Simulation summary

compound; method; remark; energy per atom referenced to the NiAs-type structure [meV atom⁻¹]
zinc-blende SnTe; WC; doubtful: it includes the strain energy of another functional's geometry; 302.0